Computed values

PBEsol at r²SCAN's lattice gives a defect pair of C incorporated on the O sublattice and an O vacancy in corundum (Al$_2$O$_3$) (C1 geometry, q = -1) an average distance between the defect C atom and 4 neighboring Al atoms of 1.881 Å.